With r2SCAN, we obtain for monoclinic Cu2RhSe2S (space group C2/m) a closest Cu–S contact distance of 2.28 angstrom, a closest Cu–Se contact distance of 2.35 angstrom and a closest Rh–S contact distance of 2.37 angstrom.